First-principles data

According to PBEsol+D3(BJ), In (I4/mmm) (-2% uniaxial strain along [001]) (remark: doubtful: the k-mesh, or the interpolation on it, may be too coarse) has an energy difference ΔE with respect to the unstrained lattice of 1.272 meV atom⁻¹ and a stress along the uniaxial loading direction (positive for tension) of -0.189 GPa.

According to optB88-vdW, NbVFe intermetallic (Imma) (on the lattice of NbMnFe) has an electronic density of states near the Fermi level (within about 0.2 eV) of 1.278 states/eV per atom.

According to PET-MAD-S 1.6 (machine-learned potential), RbTl2InBr4 (P2/m) has an incompressibility of 17 GPa.

At the hybrid DFT (HSE06) level, SrLiBi intermetallic (P6₃/mmc) (remark: doubtful) shows a m_e* of 0.33 mₑ.

According to PET-MAD-S 1.6 (machine-learned potential), CaIn2SiGe (C2/m) has an isotropic aggregate V_S of 2.436 km s⁻¹ and a Debye temperature (elastic) of 276.0 K.

Experiment gives CaO (Fm-3m) a static permittivity of 11.8 (ceramic, at 1 MHz). According to DFT (PBEsol), calcium oxide (CaO) (P6₃mc) has an ε(0) of 7.1.

At the LAK level, ordered Sn₁.₅Ge₀.₅C (Imm2) shows an electronic density of states near the Fermi level (within about 0.2 eV) of 0.026 states/eV per atom.

According to TASK, CsK₂AsO₄ (I-42m) (at 10 GPa) has a calculated lowest direct bandgap of 6.762 eV.